DFT results

We ran r2SCAN meta-GGA on hexagonal Cu3In2Ge [P6/mmm] and found that its ΔEf is 0.06 eV/atom.
When tetragonal Y2ZnGa3Al4 [P-4m2] is calculated with r2SCAN meta-GGA, the ΔEf is -0.40 eV/atom.
When Ga2B2As2PSb [P2] is calculated with r2SCAN+SOC, the ΔEf is -0.01 eV/atom.
When rhombohedral NaScPb2O6 [R3] is calculated with MACE-MPA-0 (machine-learned potential), the ΔEf is -1.77 eV/atom.
We ran HSE06 hybrid DFT on cubic SrPdTe [F-43m] and found that its ΔEf is -1.27 eV/atom.
When triclinic ordered AlI0.5Cl0.5Br2 [P1] is calculated with r2SCAN+rVV10 (remark: doubtful: it includes the strain energy of another functional's geometry), the ΔEf is -1.44 eV/atom.
When MgGe3S2Se2 [R-3m] is calculated with DFT (PBEsol), the ΔEf is -0.53 eV/atom.
We ran SCAN on cubic RuGaGe [F-43m] and found that its ΔEf is -0.16 eV/atom.